Calculated properties

Task: estimate the TASK result for O vacancy near the amorphous La2O3/amorphous SiO2 interface (3.1 Å from interface 1 in a-La2O3, coordinated by 4 La) (remark: one site in one model; a lower structure may be missing; the same calculation in HSE06 missed its lab check).
Answer: transition level above valence band of amorphous La2O3 (+2/+1) 3.49 eV

Task: estimate the TASK result for O vacancy near the amorphous La2O3/amorphous HfO2 interface (at a depth of 0.5 Å in amorphous HfO2 from interface 1, with 2 Hf and 2 La nearest neighbors) (remark: one site in one model; the same calculation in HSE06 missed its lab check).
Answer: transition level above valence band of amorphous La2O3 (+1/0) 3.21 eV and transition level above valence band of amorphous La2O3 (0/-1) 3.58 eV